Computed values

With HSE06+D3, we obtain for a free-standing 2D crystal of ordered HfSSe0.6Te0.4 (space group Cm, #8) (1 layer) an IP of 5.4 eV. With DFT (PBEsol), we obtain for the (0 0 1) surface plane of NbO4Rh (space group P2/c, #13) (5.1 Å film) (remark: doubtful: this method may have relaxed the cell to another structure than the given one) an IP of 5.9 eV. With HSE06 hybrid DFT, we obtain for the (1 0 0) surface plane of ordered Ga0.2Al0.8N (space group I-4, #82) (13.9 Å film) an IP of 6.5 eV. With HSE06 hybrid DFT, we obtain for the (10-10) surface plane of CaCdCs2I6 (space group P-3m1, #164) (21.4 Å film) an IP of 6.1 eV. With DFT-LDA, we obtain for the (1 1 0) surface plane of Ga2SnTe (space group I-42d, #122) (13.1 Å film) an IP of 4.6 eV. Calculations on a sheet of NbS2H (space group R3m) (4 layers) with rev-vdW-DF2 (remark: doubtful) yield an IP of 6.2 eV. Calculations on the (1 0 0) surface plane of O8SiTi2Zr (space group Cmmm, #65) (9.5 Å film) with N12 yield an IP of 6.8 eV. With rMS-RPBEl, we obtain for a free-standing 2D crystal of BrCrSe (space group P3m1, #156) (3 layers) (remark: doubtful) an IP of 4.7 eV. With HSE06 hybrid DFT, we obtain for the (010) surface of Li3TaO4 (space group C2/m) (6.1 Å film) an IP of 7.9 eV. With HSE12s+SOC, we obtain for the (0 1 0) surface plane of Bi2O4Zn (space group C2/m, #12) (8.5 Å film) an IP of 6.0 eV. Calculations on the (10-10) surface plane of F6MgZn2 (space group P-31m, #162) (4.4 Å film) with r2SCAN+D4 yield an IP of 8.0 eV. With DFT-LDA, we obtain for a free-standing 2D crystal of Pt3S5Te (remark: doubtful) an IP of 5.6 eV.